{"formula": "ordered Sn₀.₅Ge₀.₅", "sg": "P6̄m2", "case": "neutral Sn-on-Ge antisite defect (site 1 of 3), 36-atom cell, Ge-rich", "xc": "DFT (r2SCAN)", "formation enthalpy [eV]": -0.03}
{"formula": "AlAs₄Ga₆P₃", "sg": "Cm", "case": "neutral native Al interstitial, 42-atom cell, from the pure elements", "xc": "DFT-PBEsol", "remark": "doubtful: a label or description may not fit the structure that was computed", "formation enthalpy [eV]": 2.61}
{"formula": "C₃Cr₂N₅Ti₆", "sg": "P1", "case": "neutral C vacancy (site 1 of 3), 32-atom cell, from the pure elements", "xc": "DFT (LDA)", "remark": "doubtful: it includes the strain energy of another functional's geometry", "formation enthalpy [eV]": 0.98}
{"formula": "CGe₂Si₉", "sg": "Cm", "case": "neutral Si-on-Ge antisite defect (site 1 of 2), 48-atom cell, from the pure elements", "xc": "DFT-PBEsol", "remark": "doubtful: the cell isn't fully relaxed", "formation enthalpy [eV]": -0.16}